Calculations on Zn_Ge in alpha-GeTe (R3m) (site fraction 1/16) with r2SCAN+rVV10 (remark: doubtful: it includes the strain energy of another functional's geometry) yield an energy of substitution of -0.31 eV.

With DFT-PBEsol, we obtain for Y_In in chalcopyrite CuInSe2 (site fraction 1/8) an energy of substitution of -2.23 eV.